DFT results

Sc₄Ag₂CuAl [R3̄m], (112̄0)-oriented surface, 7.1 Å thick by DFT-PBEsol => density of states within about 0.2 eV of the Fermi level 1.024 states/eV per atom
IrPdZnSn [I4̄m2], (100)-oriented surface, 6.2 Å thick by DFT (LDA) => density of states within about 0.2 eV of the Fermi level 0.482 states/eV per atom
In₂SSeTe [Cm] by DFT (LDA) => density of states within about 0.2 eV of the Fermi level 0.302 states/eV per atom
WPt5 [R32], (10-10) surface, 8.3 Å film by DFT (LDA) => density of states within about 0.2 eV of the Fermi level 0.858 states/eV per atom